| Formula | Space group | System | lab value | Method | Remark | Result |
|---|---|---|---|---|---|---|
| ordered GaSe$_{0.5}$S$_{0.5}$ | No. 166 | - | - | rVV10 | - | calculated max. energy gap near E$_{F}$ 0.425 eV; calculated energy of the lowest unoccupied state relative to the highest occupied state 0.425 eV |
| ZrHf$_{2}$S$_{4}$Se$_{2}$ | - | neutral vacancy on the Hf sublattice (site 2 of 2) in a sheet, 36-atom cell | - | HSE06 | doubtful: a hybrid seldom loses a moment, so this one has probably kept a false state from its start | calculated max. energy gap near E$_{F}$ 1.153 eV; net spin magnetic moment per cell 0.000 Bohr magnetons; max. atomic spin moment m$_{s}$ 0.295 Bohr magnetons |
| ordered BeSn$_{0.5}$Ge$_{0.5}$As$_{2}$ | No. 82 | - | - | r2SCAN | - | calculated max. energy gap near E$_{F}$ 0.950 eV; calculated energy of the lowest unoccupied state relative to the highest occupied state 0.950 eV |
| Zn$_{2}$Cd$_{5}$S$_{6}$Se | No. 160 | neutral vacancy on the S sublattice (site 3 of 6), 42-atom cell | - | HISS | - | calculated max. energy gap near E$_{F}$ 2.428 eV; calculated energy of the lowest unoccupied state relative to the highest occupied state 2.428 eV |
| Zn$_{2}$CdSe$_{3}$ | No. 119 | neutral vacancy on the Se sublattice (next to 2 Cd and 2 Zn), 30-atom cell | - | DD-RSH-CAM | - | calculated max. energy gap near E$_{F}$ 2.424 eV; calculated energy of the lowest unoccupied state relative to the highest occupied state 2.424 eV |
| ZnSn$_{3}$Cd$_{2}$O$_{6}$ | No. 8 | - | - | r2SCAN+D3(BJ) | - | calculated max. energy gap near E$_{F}$ 0.583 eV; calculated energy of the lowest unoccupied state relative to the highest occupied state 0.049 eV |
| HgTl$_{2}$SiSe$_{4}$ | No. 121 | - | - | r2SCAN+rVV10+SOC | - | calculated max. energy gap near E$_{F}$ 0.969 eV; calculated energy of the lowest unoccupied state relative to the highest occupied state 0.969 eV |
| delafossite AgInO2 | R-3m | Li substituting for In, 1 in 7 | undoped AgInO2 (α, delafossite, R-3m): band gap = 1.92 eV | PBEsol | - | calculated max. energy gap near E$_{F}$ 0.886 eV; calculated energy of the lowest unoccupied state relative to the highest occupied state 0.000 eV |